Computed values

* HfGe2NbO8 in C222, -1.2% uniaxial strain along [010]: GGA-PBE cell volume per atom 13 Å³ per atom
* F2IK in R-3m: SevenNet-0 (machine-learned potential) cell volume per atom 24 Å³ per atom